Simulation summary

[DSH] barium magnesium oxide BaMg2O3 (space group Immm): calculated band gap = 6.16 eV
[DFT-PBEsol] mercury magnesium zinc selenide Hg3Mg2Zn2Se7 (space group P1): longitudinal speed of sound in a polycrystal = 3.549 km/s, transverse speed of sound in a polycrystal = 1.697 km/s, elastic Debye temperature = 191.7 K